At the r2SCAN level, MgCu5Au6 [No. 71] shows a minimum Cu–Au interatomic distance of 2.65 Å and a minimum Mg–Au interatomic distance of 2.75 Å.